r2SCAN+rVV10 gives CrSCl (space group I41md) a density-of-states mass of the electrons of 1.60 mₑ, an electron mass in the lightest direction of 0.90 mₑ, an electron mass in the heaviest direction of 1.42 mₑ, an electrons' distance to the next band at their edge of 0.03 eV, a density-of-states mass of the holes of 6.79 mₑ and a hole mass in the lightest direction of 3.16 mₑ.